Simulation summary

- dissociation of adsorbed CHCHCHCHC into adsorbed CCHCHCHC and H on Ru(0001): rev-vdW-DF2 C-H distance in the transition state (breaking bond) 1.54 Å, magnitude of the transition state's imaginary frequency (rigid slab) 762 cm-1, net Bader charge on the adsorbate in the transition state -0.95 e, zero-point correction to the forward barrier -0.10 eV